With r2SCAN+D3(BJ), we obtain for ReWS$_4$ (Cm, monoclinic) (-1.5% biaxial strain in the (100) plane) a largest W–ligand distance in the first coordination shell of 2.433 angstrom and an out-of-plane strain normal to (100) of 1.130 %.
Calculations on W$_3$O$_5$Se$_4$ (Amm2, orthorhombic) with rev-vdW-DF2 yield a largest W–ligand distance in the first coordination shell of 1.956 angstrom.
With PBEsol, we obtain for W2MoO9 (Cmmm) (+3% biaxial strain in the (010) plane) a largest W–ligand distance in the first coordination shell of 1.955 angstrom and an out-of-plane strain normal to (010) of -0.935 %.
Calculations on ordered WS$_{0.75}$Te$_{1.25}$ (Pm, monoclinic) (-1% uniaxial strain along [010]) with r2SCAN+D3(BJ) yield a largest W–ligand distance in the first coordination shell of 2.828 angstrom and an average transverse strain of 0.275 %.
With PBE, we obtain for MoW$_2$Si$_6$ (C222, orthorhombic) (+1% biaxial strain in the (001) plane) a largest W–ligand distance in the first coordination shell of 2.712 angstrom and an out-of-plane strain normal to (001) of -0.637 %.
Calculations on W5Mo2 (Fmmm) (+3.6% uniaxial strain along [010]) with r2SCAN yield a largest W–ligand distance in the first coordination shell of 2.801 angstrom and an average transverse strain of -0.972 %.
With PBE+D3(BJ), we obtain for ordered W$_{0.5}$Mo$_{0.5}$STe (Pm, monoclinic) (+0.8% uniaxial strain along [010]) a largest W–ligand distance in the first coordination shell of 2.945 angstrom and an average transverse strain of -0.261 %.
With PBEsol, we obtain for ReWO$_6$ (Pmma, orthorhombic) (+3% uniaxial strain along [100]) a largest W–ligand distance in the first coordination shell of 1.924 angstrom and an average transverse strain of -1.024 %.